Simulation summary

| formula | case | theory | theoretical highest occupied to lowest unoccupied eigenvalue gap [eV] |
|---|---|---|---|
| cubic Hf3N4 | palladium at the hafnium position (PdHf), 1 in 12 | TM | 0.000 |